First-principles data

Formula, Space group, System, Theory, Remark, Result
ordered CdNSe1.5S1.5, "P1, triclinic", -, rVV10, -, density of states within about 0.4 eV of the Fermi level 0.204 states/eV per atom; shear modulus (Hill average) 14.29 GPa; Young's modulus (Hill average) 38.36 GPa; highest zone-centre vibration of the computed cell 730.9 cm⁻¹; energy of mixing from CdNSe3 and CdNS3 in the R-3 structure -4.763 meV/atom; Poisson's ratio (Hill average) 0.342
NiSiP2, "P-4m2, tetragonal", -, r2SCAN, -, "density of states within about 0.2 eV of the Fermi level 0.394 states/eV per atom; mean Fermi velocity 5.241 10⁵ m/s; Drude plasma energy (mean over directions) 4.339 eV; Drude plasma energy (in the basal plane) 4.612 eV; Drude plasma energy (along c) 3.733 eV; resistivity times mean free path, ρλ (mean over directions) 14.98 10⁻¹⁶ Ω m²"
TaS, "R-3m, rhombohedral", -, HSE06, -, density of states within about 0.2 eV of the Fermi level 0.743 states/eV per atom; mean Fermi velocity 6.065 10⁵ m/s
ordered Mg0.25Hg0.5Zn0.25Te, "P-4m2, tetragonal", -, r2SCAN, -, energy of formation -0.5 eV/atom
SrKTlO2, "C2/m, monoclinic", -, r2SCAN+D3(BJ), -, mean electronic relative permittivity 4.363; long-wavelength refractive index (mean over directions) 2.089
SnVTe4, P-6m2, -, r2SCAN+rVV10, -, net moment 0.2 μB/atom
Ca2ZnTe3, "P-3m1, trigonal", -, r2SCAN, -, energy of formation -1.3 eV/atom
Sr2CuS3, "Immm, orthorhombic", at the lattice parameters of Ba2CuS3, r2SCAN, -, lowest optical phonon at the zone centre (negative if imaginary) 66.37 cm⁻¹
In2Al2P3As, R3m, -, HISS, -, calculated smallest direct gap 2.182 eV
ThTeF2, "Pmmn, orthorhombic", -, HSE06, -, volume 19 Å³/atom
ordered Ca2In0.5Ga2.5Si, "Imm2, orthorhombic", -, HSE12s, -, calculated band gap 0.0 eV
ordered Cd0.8Zn0.2S0.4Te0.6, "R3m, rhombohedral", -, r2SCAN, -, hole mass (harmonic mean over directions) 0.253 m_e
MgBePb2P4, "I-4, tetragonal", -, PET-OMAD-S (machine-learned potential), -, lowest optical phonon at the zone centre (negative if imaginary) 62.30 cm⁻¹
Na2MoF5, "P4/mmm, tetragonal", -, r2SCAN, not the ground state, mean electron mass 0.63 m_e
CuAu-ordered Ga0.5Al0.5N, -, "+3.38% shear, axes [100] and [001]", r2SCAN, -, lowest optical phonon at the zone centre (negative if imaginary) 261.2 cm⁻¹; mean lattice thermal conductivity at 300 K 143.1 W/(m K); lattice thermal conductivity across the c axis at 300 K 155.4 W/(m K); mean lattice thermal conductivity at 300 K with a single isotope of each element 153.0 W/(m K)
ordered GaTe0.25Se0.5S0.25, "Cm, monoclinic", -, rVV10, -, calculated band gap 0.4 eV